4H-CSi, silicon-site arsenic paired with silicon-site vanadium, 4H polytype, charge 0, spin 1, on the hexagonal site of Si and the quasi-cubic site of Si, about Cs symmetry, nucleus: Si with 4 C at 1.83 to 1.91 Å, 3.1 Å from the atom with the most spin, mean of 2 alike by PBEsol on HSE06 geometries -> ∫(ρ↑ − ρ↓) dV over the atom's Voronoi cell 0.013 electrons
monoclinic HfO2 in P21/c, Zr on Hf's site next to interstitial Cu, charge +2, spin 1/2, about C1 symmetry, nucleus: O with 1 Cu at 1.91 Å, 2 Hf at 2.15 to 2.18 Å and 1 Zr at 2.23 Å, 1.91 Å from the atom with the most spin by r2SCAN on HSE06 geometries -> ∫(ρ↑ − ρ↓) dV over the atom's Voronoi cell 0.104 electrons
tetragonal rutile O2Sn, Ta_Sn–V_Sn, charge -2, spin 1/2, about C1 symmetry, nucleus: Sn with 6 O at 1.97 to 2.10 Å, 5.07 Å from the atom with the most spin by DD-PBE0 on HSE06 geometries -> ∫(ρ↑ − ρ↓) dV over the atom's Voronoi cell 0.000 electrons
Si, Au_Si–Li_i, charge -1, spin 1/2, about C1 symmetry, nucleus: Si with 4 Si at 2.36 to 2.37 Å, 3.86 Å from the atom with the most spin by PBEsol on HSE06 geometries -> ∫(ρ↑ − ρ↓) dV over the atom's Voronoi cell 0.029 electrons
A-type La2O3, N_O–V_La, charge -3, spin 1/2, on the O site with 6 La at a mean 2.73 Å, about C1 symmetry, nucleus: La with 6 O at 2.37 to 2.78 Å and 1 N at 2.42 Å, 2.42 Å from the atom with the most spin by r2SCAN on HSE06 geometries -> ∫(ρ↑ − ρ↓) dV over the atom's Voronoi cell 0.061 electrons
alpha-Al2O3 in R-3c, rhombohedral, point defect Os_Al, charge +2, spin 3/2, about C3 symmetry, nucleus: O with 3 Al at 1.92 to 2.11 Å and 1 Os at 1.96 Å, 1.96 Å from the atom with the most spin, mean of 3 alike by r2SCAN on HSE06 geometries -> ∫(ρ↑ − ρ↓) dV over the atom's Voronoi cell 0.099 electrons
ordered Hf0.5Zr0.5O2 in Pc, monoclinic, Sr_Hf–Ti_Hf, polar orthorhombic phase, Hf and Zr in alternate (001) planes, charge -1, spin 1/2, about C1 symmetry, nucleus: Ti with 6 O at 1.77 to 2.22 Å, part of the defect, 3.87 Å from the atom with the most spin by DFT-HSE06 (remark: this charge is never the stable one) -> ∫(ρ↑ − ρ↓) dV over the atom's Voronoi cell 0.000 electrons
HfO4Si in I41/amd, tetragonal, Al_Si–N_O, charge +3, spin 1/2, about C1 symmetry, nucleus: Si with 4 O at 1.62 to 1.64 Å, 3.02 Å from the atom with the most spin by r2SCAN on HSE06 geometries -> ∫(ρ↑ − ρ↓) dV over the atom's Voronoi cell 0.001 electrons